wurtzite ZnTe [P63mc], -3% biaxial strain in the (11-20) plane | HSE | mean electron mass 0.20 m_e; vs measured: unstrained ZnTe (cubic, F-43m): electron mass = 0.122 m_e
potassium gallium bromide KGaBr6 [P1] | HSEsol (remark: doubtful) | mean electron mass 1.85 m_e
cesium sodium rhodium fluoride Cs2NaRhF6 [Fm-3m] | MS2 | mean electron mass 1.88 m_e
Sr10N4SeS3 [P1], -2% biaxial strain in the (010) plane | HSE03 | mean electron mass 0.31 m_e